Calculated properties

Calculations on an O atom (bonded to 2 In and 1 Ga; to 3 In and 1 Ga without the defect; 3.72 Å from the defect) at interstitial H (charge +1; as a hydroxyl; nearest metals In at 2.5 Å, In at 2.6 Å, In at 2.7 Å, Ga at 2.8 Å and Ga at 2.8 Å) in amorphous In-Ga oxide (In:Ga = 1:1) with LAK on r²SCAN geometries (remark: such values missed their lab check; a learned potential made the glass; includes a lasting rearrangement of the glass) yield a ¹⁷O quadrupolar coupling constant C_Q of 2.64 MHz.
Calculations on an O atom (bonded to 2 In and 2 Zn; 3.70 Å from the defect) at interstitial H (charge -1; as a hydroxyl; nearest metals Zn at 2.3 Å, In at 2.5 Å, Zn at 2.5 Å, Zn at 2.7 Å and In at 3.0 Å) in amorphous In-Zn mixed oxide with a molar In-to-Zn ratio of 1:1 with LAK on r²SCAN geometries (remark: such values missed their lab check; a learned potential made the glass; it may ionize in a larger cell; metals trap two of the electrons, and in HSE06 such forms are almost never as stable as charge +1; includes a lasting rearrangement of the glass) yield a ¹⁷O quadrupolar coupling constant C_Q of 2.26 MHz.
Calculations on an O atom (bonded to 3 In; 3.73 Å from the defect) at an O vacancy holding one H (charge -1; as H on metal; the missing O was bonded to 3 In and 1 Zn; nearest metals In at 2.0 Å, In at 2.0 Å, Zn at 2.3 Å, In at 2.5 Å and In at 3.7 Å) in amorphous multicomponent oxide with In, Ga and Zn cations in a mole ratio of 5:1:3 with LAK on r²SCAN geometries (remark: such values missed their lab check; a learned potential made the glass; it may ionize in a larger cell; metals trap two of the electrons, and in HSE06 such forms are almost never as stable as charge +1) yield a ¹⁷O quadrupolar coupling constant C_Q of 5.70 MHz.
With LAK on r²SCAN geometries, we obtain for an O atom (neighbours Zn at 1.88 Å (which has 4 O), In at 2.03 Å (5 O), In at 2.08 Å (5 O); 2.62 Å from the defect) at an O vacancy holding one H (charge +1; as H on metal; the missing O was bonded to 3 In; nearest metals In at 2.0 Å, In at 2.3 Å, In at 2.3 Å, Zn at 3.0 Å and In at 3.4 Å) in amorphous In-Zn oxide (In:Zn = 5:1) (remark: such values missed their lab check; a learned potential made the glass) a ¹⁷O quadrupolar coupling constant C_Q of 3.71 MHz and an asymmetry η_Q of the quadrupole coupling tensor of 0.60.
Calculations on an O atom (bonded to 1 In, 2 Ga and 1 Zn; 3.28 Å from the defect) at an O vacancy (charge 0; the missing O was bonded to 2 In, 1 Ga and 1 Zn; nearest metals Ga at 1.5 Å, In at 2.1 Å, In at 2.6 Å, Zn at 2.9 Å and Zn at 3.0 Å) in amorphous multicomponent oxide with In, Ga and Zn cations in a mole ratio of 3:2:1 with HSE06 on r²SCAN geometries (remark: such values missed their lab check; a learned potential made the glass) yield a ¹⁷O quadrupolar coupling constant C_Q of 1.76 MHz.
Calculations on an O atom (bonded to 1 Ga and 3 Zn; 3.00 Å from the defect) at an O vacancy holding one H (charge +1; as H on metal; the missing O was bonded to 2 Ga and 1 Zn; nearest metals Ga at 1.9 Å, Ga at 2.0 Å, Zn at 2.6 Å, Zn at 3.0 Å and Zn at 3.4 Å) in amorphous Ga-Zn mixed oxide with a molar Ga-to-Zn ratio of 1:5 with HSE06 on r²SCAN geometries (remark: such values missed their lab check; a learned potential made the glass; the sign means little, as η is near 1) yield a ¹⁷O quadrupolar coupling constant C_Q of -3.54 MHz.
Calculations on an O atom (bonded to 2 Ga and 1 Zn; 3.82 Å from the defect) at interstitial H (charge +1; as a hydroxyl; nearest metals Ga at 2.4 Å, Zn at 2.5 Å, In at 2.9 Å, Zn at 3.0 Å and Ga at 3.3 Å) in a-InGaZnO4 obtained at a quenching rate of 3 K ps⁻¹ with HSE06 on r²SCAN geometries (remark: such values missed their lab check; a learned potential made the glass) yield a ¹⁷O quadrupolar coupling constant C_Q of 4.63 MHz.
With LAK on r²SCAN geometries, we obtain for an O atom (bonded to 2 In and 1 Ga; 3.32 Å from the defect) at interstitial H (charge -1; as H on metal; nearest metals In at 1.8 Å, In at 2.3 Å, Ga at 2.5 Å, In at 3.2 Å and Ga at 3.5 Å) in amorphous In-Ga oxide (In:Ga = 2:1) (remark: such values missed their lab check; a learned potential made the glass; usually not the lowest form at this charge) a ¹⁷O quadrupolar coupling constant C_Q of 5.05 MHz.